At the r2SCAN+rVV10 level, Ga$_4$Sb$_3$As (I$\bar{4}$2m) shows a mean atomic volume of 26.9 Å3/atom.

At the r2SCAN+rVV10 level, Bi(PO$_3$F)(IO$_3$) (P2$_1$/c) shows a compression modulus of 40 GPa.

According to r2SCAN+rVV10, the (010) surface of CuAuAs2Te2 (P21/c) has a surface energy per unit area of 0.43 J m-2.

At the vdW-DF3-opt2 level, hafnium pentatelluride (Cmcm) shows a formation energy from the elements of -0.37 eV atom⁻¹.

At the DFT-r2SCAN level, the KNaTa$_2$Si$_4$O$_{14}$ (100) surface (Pc) (remark: may be polar) shows a surface energy per unit area of 0.69 J m-2.

According to DFT-r2SCAN, the LiMgCuSn (110) surface (F$\bar{4}$3m) (remark: perhaps lowered by a distortion) has a surface energy per unit area of 0.51 J m-2.

According to Boltzmann equation in r2SCAN+U, KCoMn$_2$O$_6$ (Cmcm) (remark: without scattering by spins) has a maximum-to-minimum directional phonon thermal conductivity ratio at 300 K from r²SCAN+U of 18.8, a lowest directional κ$_L$ at 300 K (r²SCAN+U) of 1.74 W/m-K and an average lattice thermal conductivity at 300 K from the Boltzmann transport equation with r2SCAN+U of 20.92 W/m-K.

At the DFT-PBEsol level, the Ca$_6$Ta$_7$N$_{14}$ (2$\bar{1}$$\bar{1}$3) surface (R$\bar{3}$) shows a surface energy per unit area of 1.29 J m-2.

At the r2SCAN+rVV10 level, InAlSb2 (P-4m2) shows a net spin moment of 0.00 μ_B/atom.

According to DFT-HSE06, Li$_2$SiS$_3$ (Cmc2$_1$) has a calculated smallest valence-to-conduction band separation at the same k-point of 4.35 eV.

According to DFT-r2SCAN, Al3B (P-3m1) has a formation energy from the elements of 0.01 eV atom⁻¹.

According to r2SCAN with the coupling to phonons, HfTa2Nb5 (P4/mmm) has a linear specific heat coefficient at the r2SCAN level of 74.33 mJ/(mol K²).

At the DFT-r2SCAN level, Fe$_7$Ni$_3$ (C2/m) shows a median-to-maximum ratio of the plasma frequencies along the three principal axes of 0.99, a fraction of incident solar radiation absorbed by a flat surface of 34 %, a T$_{vis}$ (daylight, 200 nm thick film) of 0.00 %, a Q$_{LSP}$ (−ε′/ε″) at 555 nm of 0.19, a 555 nm reflectivity of 56 % and a difference in %R between polarizations (λ = 555 nm) of 2 points.

At the DFT-r2SCAN level, GdFeNi$_4$ (Pmma) shows a formation energy from the elements of -0.26 eV atom⁻¹.

At the r2SCANh level, CaAl$_9$Bi$_2$Sb$_7$Te (R3m) shows a calculated E$_{gap}$ of 1.55 eV.

At the r2SCAN+rVV10 level, the LiBiSe$_2$ (201) surface (P4$_1$2$_1$2) shows a surface energy per unit area of 0.38 J m-2.

According to DFT-r2SCAN, NdCrS3 (Pnma) has an energy of the next band above the CBM at the same k-point, relative to the CBM of 0.68 eV, a minimum splitting between the top two valence bands near the VBM of 0.00 eV, a lowest hole effective mass in any crystal direction of 0.36 m_e, a maximum eigenvalue of the hole effective-mass tensor of 2.54 m_e, a splitting between the spin-up and spin-down valence band maxima of 0.00 eV and an energy separation to the next band at the valence band maximum of 0.25 eV.

According to DFT-PBEsol, TiTa$_2$Re$_2$ (I4/mmm) has a mean atomic volume of 15.8 Å3/atom.

At the r2SCAN+rVV10 level, CsRbInSb$_2$ (Pnma) shows a mean atomic volume of 42.0 Å3/atom.

At the isotropic Eliashberg theory in r2SCAN level, HfIrSn (F$\bar{4}$3m) shows an isotropic Eliashberg T$_c$ of 3.2 K.

At the DFT-r2SCAN level, Na$_2$InIrS$_4$ (P2/c) shows a crystal density of 5.14 g/cm^3, an E$_{compound}$ − E$_{competing}$ phases of 4 meV/atom and an atomisation energy per atom of 3.92 eV atom⁻¹.

At the r2SCAN+rVV10 level, CsAg$_4$GaSnAs$_4$Se$_{12}$ (I$\bar{4}$) shows a formation energy from the elements of -0.34 eV atom⁻¹.

At the r2SCAN+rVV10 level, HgNbHSe$_2$ (P$\bar{6}$m2) shows a mean atomic volume of 19.3 Å3/atom.

At the evGW0 from r2SCAN level, YAg$_3$Te$_3$ (R3m) shows an evGW0 direct band gap of 1.10 eV.